First-principles data

ZrI4 (space group P-43m); r2SCAN+D3(BJ); density: 4.166 g cm⁻³; mean nearest-neighbor separation: 2.686 Å; lattice parameter a: 6.203 Å; ⟨d_NN⟩ (Zr site, 4-fold coordination): 2.686 Å; vs expt.: ZrI4 (α, orthorhombic): density 4.85 g/cm³